## K<sub>3</sub>H(CO<sub>3</sub>) in R-3c
r²SCAN+rVV10 results
magnetic moment: 0.00 μB per atom

## Al<sub>3</sub>Se<sub>2</sub>S in C2/m
HSE06 hybrid DFT results
magnetic moment: 0.00 μB per atom

## AgAl<sub>24</sub>O<sub>36</sub> in P2/m
r2SCAN meta-GGA results
magnetic moment: 0.00 μB per atom

## Pt<sub>3</sub>Sn<sub>4</sub>Se<sub>4</sub> in P1
r²SCAN+rVV10 results
magnetic moment: 0.00 μB per atom

## Ti<sub>2</sub>S<sub>3</sub> in P6<sub>3</sub>/mmc
r²SCAN+rVV10 results
remark: the magnetic order is undecided
magnetic moment: 0.00 μB per atom

## BaSrCaH<sub>4</sub>Cl<sub>2</sub> in I4mm
r2SCAN meta-GGA results
magnetic moment: 0.00 μB per atom

## CaC<sub>2</sub>S<sub>2</sub>O<sub>6</sub>F<sub>6</sub> in R-3
r²SCAN+rVV10 results
magnetic moment: 0.00 μB per atom

## Cs<sub>2</sub>AuI<sub>5</sub> in I4mm
r²SCAN+rVV10 results
magnetic moment: 0.00 μB per atom

## Cd(OH)F in P63mc
r²SCAN+rVV10 results
magnetic moment: 0.00 μB per atom

## Cu<sub>2</sub>BeSiTe<sub>4</sub> in Pmn2<sub>1</sub>
HSE06 hybrid DFT results
magnetic moment: 0.00 μB per atom

## Sc<sub>2</sub>Ge<sub>2</sub>Te<sub>5</sub> in P-3m1
r2SCAN meta-GGA results
magnetic moment: 0.00 μB per atom

## K<sub>5</sub>Tl<sub>3</sub>O in Immm
r²SCAN+rVV10 results
magnetic moment: 0.00 μB per atom

## Y<sub>5</sub>AgBi<sub>3</sub> in P6<sub>3</sub>/mcm
r2SCAN meta-GGA results
magnetic moment: 0.20 μB per atom

## ScZr<sub>3</sub>C<sub>3</sub>N in R3m
r2SCAN meta-GGA results
magnetic moment: 0.00 μB per atom

## Sr7Cu16ZnO24 in Pm
r²SCAN+U results
magnetic moment: 0.00 μB per atom

## Th<sub>3</sub>N<sub>4</sub> in I-43d
HSE06 hybrid DFT results
magnetic moment: 0.00 μB per atom